Simulation summary

ωB97X-D3(BJ) run on gas-phase ligand exchange between TiI4 and SiH2Cl2 to form TiHI3 and SiHCl2I finished: Δ‡S at 298 K and 1 bar (singlet PES, referenced to separated reactants) = -168.0 J/(mol K), ZPE correction to the singlet barrier height measured from the isolated reactants = 1.9 kJ/mol
DFT (r2SCAN) run on substitutional Ge_(1−x)C_x (Fd-3m, x = 3.12%, [C] = 1.4×10²¹ cm⁻³), periodically repeated neutral dopants, lattice constants fixed at the undoped r2SCAN values, no SOC, L-point conduction band edge (remark: not checked against measurements; the doped cell is a semimetal) finished: energy of the Γ valley above the CBM (undoped) = -0.061 eV, change with doping in the energy of the zone-centre valley relative to the conduction band edge = -0.374 eV, Δ-valley energy at 0.81 Γ–X relative to the CBM (undoped) = 0.346 eV, change from undoped to doped in the band-edge-referenced energy of the conduction valley 0.81 of the way from the zone centre to X = 0.115 eV
DFT (r2SCAN) run on peroxide center from intrinsic hole trapping in amorphous In2O3 (q = +2), within a few Å of an O site at E_V, initial d(O–In) = 2.05, 2.07, 2.08 Å (remark: a learned potential made the glass; not checked against measurements, and a related check on crystals missed; one site in one model; includes a lasting rearrangement of the glass) finished: (0/2+) defect level below the bottom of the conduction band = 0.88 eV, (0/2+) defect level above the top of the valence band = 0.18 eV
DFT (r2SCAN) run on In-Ga-Zn oxide (amorphous, 3:1:1 metal atomic ratio), O atom (bonded to 2 In, 1 Ga and 1 Zn; 3.39 Å from the defect) at an O vacancy (charge 0; the missing O was bonded to 3 In; nearest metals In at 1.9 Å, In at 1.9 Å, In at 2.0 Å, Ga at 3.5 Å and In at 3.8 Å) (remark: such values missed their lab check; a learned potential made the glass) finished: ¹⁷O quadrupolar coupling constant C_Q = 2.90 MHz, electric-field-gradient (EFG) asymmetry η = 0.70
r²SCAN molecular dynamics run on bare Mo(110) surface, one impact of a neutral 25 eV F atom, normal impact on a slab at 0 K, aimed 0.1 Å away from the topmost Mo, with a top Mo atom 0.10 Å off the incident axis and another Mo, 2.1 Å deep, 1.47 Å off it (remark: one trajectory, not a mean) finished: kinetic energy of the atoms remaining in or on the target in the last MD frame (294 fs) = 4.04 eV, rise in the system's potential energy when the run ends at 294 fs = 6.29 eV, E_diss (damping into the surrounding solid, end of the 294 fs run) = 3.16 eV
ωB97M-V/C-PCM//B3LYP-D4 with no outer waters and a literature proton hydration energy run on aqueous half-reaction [RuO2F2(H2O)] + H2O + 2 e⁻ ⇌ [RuF2(OH)4]²⁻ (remark: the same calculation in ωB97M-V/SMD missed its lab check) finished: standard-state reduction potential referenced to SHE = 1.15 V
HSE06-D3(BJ) on r²SCAN+rVV10 geometries run on parallel bilayer of PtS2 on H-MoTe2 sliding from AbA BcA to AbA CaB stacking, stacking notation starts at the bottom, capitals mark anions, common in-plane lattice imposed on the layers (remark: not checked against measurements) finished: change in the electrostatic potential offset (upper vacuum plateau minus lower) = 180.3 mV, magnitude of ΔP_2D/2 on switching (out-of-plane dipole per unit area) = 0.798 pC/m
HSE06 at r²SCAN's lattice run on α-quartz SiO2 (space group P3221), C on Si's site next to interstitial O, charge 0, C1 symmetry, local vibrational mode: the highest of 5, in a phonon gap (remark: its lab check passed, but had no case like this) finished: ν_harm = 1088 1/cm
PBEsol ΔSCF on r²SCAN geometries run on 2H-moly disulfide, v_Mo-O_S pair, 2H polytype, at the measured lattice, charge -2, atom: Mo with 1 O at 1.91 Å and 5 S at 2.35 to 2.45 Å, 1.9 Å from the defect (remark: such values missed their lab check, which had only other elements) finished: ΔE_B(Mo 3d) relative to the perfect crystal = -0.48 eV
LAK on r²SCAN geometries run on In-Ga-Zn oxide (amorphous, 1:3:6 metal atomic ratio), Zn atom (bonded to 5 O at 2.00 to 2.21 Å), melt-quench model no. 1, without defects (remark: such values missed their lab check; a learned potential made the glass; the sign means little, as η is near 1) finished: zinc-67 quadrupolar coupling C_Q = -19.4 MHz
rev-vdW-DF2 run on *HCO → *CO + *H over Ir(211) (remark: this method missed its lab check; the saddle is mainly another motion than the bond's breaking) finished: energy barrier for the surface reaction from the adsorbed initial state = 0.52 eV
r²SCAN + spin-orbit coupling + Boltzmann transport with a constant relaxation time run on Ge1 La1 Ru1 (space group P4/nmm), cell and coordinates from the r²SCAN meta-GGA (remark: the same calculation in r2SCAN missed its lab check on Hall coefficients for a constant mean free path; a component's sign depends on the scattering that is assumed) finished: low-field ordinary Hall constant at 295 K for a field applied along the a direction (positive if hole-like) = -1.51 ×10⁻¹⁰ m³/C, low-field ordinary Hall coefficient R_H at 295 K for B ∥ c = 3.38 ×10⁻¹⁰ m³/C, direction-averaged initial slope dρ_H/dB of the ordinary Hall resistivity at 295 K (negative if electron-like) = 0.122 ×10⁻¹⁰ m³/C
LDA on r²SCAN+rVV10 geometries run on slab model of the orthorhombic Pca21 HfO2 (001) surface (free-standing, 4 cation layers), polar along c, unpassivated, lateral cell optimized, areas and face polarities as cut (remark: not checked against measurements) finished: energy of the uncleaved crystal above the bulk monoclinic phase (space group P21/c) = 48.6 meV per cation
optB88-vdW//rev-vdW-DF2 run on BBB* → B2* + B* on Ni/Si-terminated NiSi(111) (remark: not checked against measurements; the surface itself rearranges) finished: energy of reaction with all species adsorbed separately = -0.23 eV
hybrid DFT (HSE06) run on H interstitial near the amorphous Al2O3/amorphous InGaZnO4 interface, distance to interface 1 = 0.8 Å, in a-InGaZnO4, CN(O) = 1 at q = +1, CN(Ga) = 1 and CN(Zn) = 1 at q = -1 (remark: one site in one model; shallow levels aren't counted) finished: stable charge state across the a-InGaZnO4 band gap = 1 e
DFT (r2SCAN) run on Ge (Fd-3m) with Ga on 0.781% of the Ge sites (3.4×10²⁰ cm⁻³), periodic array of neutral dopants, at the undoped r2SCAN lattice, no spin-orbit coupling, conduction band edge taken at L (remark: not checked against measurements) finished: band velocity at E_F normalised to the undoped value after correction for band folding by the dopant array = 0.99, spectral weight of the band crossing E_F after unfolding = 97 %, Ga-projected weight of the band at E_F = 1.6 %, replaced-atom character of the undoped band at the Fermi surface = 0.8 %